When CaAg₄P₂ (Cmmm, no. 65) is calculated with r2SCAN, the C44 is 26.8 GPa, the C55 is 36.4 GPa and the C66 is 22.4 GPa. We ran r2SCAN on SmFeC₂ (Amm2, no. 38) and found that its C11 is 218 GPa, its C12 is 54.1 GPa, its C13 is 78.3 GPa, its C22 is 356 GPa, its C23 is 120 GPa and its C33 is 291 GPa. We ran r2SCAN on Li₂Al₂SeS₃ (C2, no. 5) and found that its C44 is 28.9 GPa, its C55 is 20.2 GPa, its C66 is 34.4 GPa, its C15 is -12.3 GPa, its C25 is 5.7 GPa and its C35 is 9.2 GPa. When Ca3Zr2TaN6 (C2/m) is calculated with r2SCAN, the C11 is 402 GPa, the C12 is 94.3 GPa, the C13 is 81.8 GPa, the C22 is 404 GPa, the C23 is 82.7 GPa and the C33 is 367 GPa. When SrPt₂In₂ (C2/m, no. 12) is calculated with r2SCAN, the C46 is 5.3 GPa. We ran r2SCAN+rVV10 on C₇H₁₂Ag₃N₃O₆S (P-1, no. 2) and found that its C24 is -6.5 GPa, its C25 is 3.8 GPa, its C26 is 4.1 GPa, its C34 is -0.9 GPa, its C35 is 8.4 GPa and its C36 is 1.3 GPa. When La₂NS (R-3m, no. 166) is calculated with r2SCAN, the C11 is 161 GPa, the C12 is 70.0 GPa, the C13 is 75.3 GPa, the C33 is 163 GPa, the C44 is 67.6 GPa and the C14 is 13.6 GPa. When Mn₃Te₄ (C2/m, no. 12) is calculated with r2SCAN, the C46 is -1.4 GPa. When YCuF₅ (C2/c, no. 15) is calculated with r2SCAN, the C44 is 27.4 GPa, the C55 is 57.2 GPa, the C66 is 17.0 GPa, the C15 is 58.8 GPa, the C25 is -25.1 GPa and the C35 is -19.6 GPa. When BiMgO(AsO4) (P-1) is calculated with r2SCAN, the C44 is 40.8 GPa, the C55 is 48.5 GPa, the C66 is 38.2 GPa, the C14 is 5.1 GPa, the C15 is -2.5 GPa and the C16 is 11.4 GPa. We ran r2SCAN on Pr₅Ni₆In₁₁ (Cmmm, no. 65) and found that its C44 is 44.1 GPa, its C55 is 50.9 GPa and its C66 is 40.2 GPa. We ran r2SCAN on CoAl₃ (C2/m, no. 12) and found that its C46 is -11.8 GPa. When NaBaBO3 (C2/m) is calculated with r2SCAN, the C44 is 7.3 GPa, the C55 is 29.7 GPa, the C66 is 54.9 GPa, the C15 is -6.3 GPa, the C25 is -3.1 GPa and the C35 is 1.5 GPa. We ran r2SCAN on AgZrF₆ (P-1, no. 2) and found that its C11 is 33.9 GPa, its C12 is -4.5 GPa, its C13 is 17.8 GPa, its C22 is 22.4 GPa, its C23 is 14.1 GPa and its C33 is 51.2 GPa. When ganomalite (Ca₅Pb₉MnSi₉O₃₃) is calculated with r2SCAN+U, the C11 is 80.7 GPa, the C12 is 17.5 GPa, the C13 is 25.9 GPa, the C33 is 158 GPa and the C44 is 28.3 GPa. We ran r2SCAN on Sr₃NiGa₃ (C2/m, no. 12) and found that its C11 is 45.5 GPa, its C12 is 24.2 GPa, its C13 is 28.1 GPa, its C22 is 50.6 GPa, its C23 is 35.9 GPa and its C33 is 68.6 GPa. When Y₃MgAl₈ (R3m, no. 160) is calculated with r2SCAN, the C11 is 138 GPa, the C12 is 53.2 GPa, the C13 is 48.8 GPa, the C33 is 151 GPa, the C44 is 45.3 GPa and the C14 is 14.3 GPa. We ran r2SCAN+rVV10 on TiSnSe₄ (P2/m, no. 10) and found that its C44 is 7.6 GPa, its C55 is 5.9 GPa, its C66 is 31.5 GPa, its C15 is 0.3 GPa, its C25 is -1.5 GPa and its C35 is 0.6 GPa. We ran r2SCAN on V₂CoIrGe₂ (Pm, no. 6) and found that its C46 is 13.0 GPa. We ran r2SCAN on NbPtZn (Immm, no. 71) and found that its C11 is 350 GPa, its C12 is 114 GPa, its C13 is 149 GPa, its C22 is 370 GPa, its C23 is 117 GPa and its C33 is 337 GPa. When PdSbSe4 (C2/m) is calculated with r2SCAN+rVV10, the C11 is 35.9 GPa, the C12 is 21.8 GPa, the C13 is 31.3 GPa, the C22 is 103 GPa, the C23 is 39.5 GPa and the C33 is 86.6 GPa. When CaLa₃In₁₂ (P4/mmm, no. 123) is calculated with r2SCAN, the C11 is 83.3 GPa, the C12 is 35.7 GPa, the C13 is 35.2 GPa, the C33 is 81.5 GPa, the C44 is 32.2 GPa and the C66 is 29.7 GPa. When CaScPd2As2 (P63/mmc) is calculated with r2SCAN, the C11 is 173 GPa, the C12 is 103 GPa, the C13 is 49.8 GPa, the C33 is 102 GPa and the C44 is 29.6 GPa. When β-Rb2CO3 (Pnma) is calculated with r2SCAN (remark: elastically unstable), the C11 is 18.0 GPa, the C12 is 18.6 GPa, the C13 is 15.2 GPa, the C22 is 64.9 GPa, the C23 is 17.7 GPa and the C33 is 42.3 GPa.